At the DFT-PBEsol level, La3CeCu2O8 (Amm2, #38) shows a mean Ce–neighbor distance (4 nearest neighbors) of 2.257 Å.